Crystal & Space group & System & Method & Static permittivity \\
\hline
AcSr2NaTe2Se2 & P2/m & under uniaxial strain of +2% in the [010] direction & DFT (r2SCAN) & 14 \\
NaBeP & P63/mmc & - & DFT (PBEsol) & 11 \\